Compound	Space group	Method	ρ$_{calc}$ [g cm⁻³]	Mean nearest-neighbour (NN) spacing [angstrom]	Lattice constant a [angstrom]	Lattice parameter b [angstrom]	Lattice parameter c [angstrom]	Mean interatomic distance between lanthanum and its 6 nearest neighbouring atoms [angstrom]
LaY$_{2}$S$_{3}$	Immm	PBE	5.072	2.776	3.969	5.667	12.02	2.888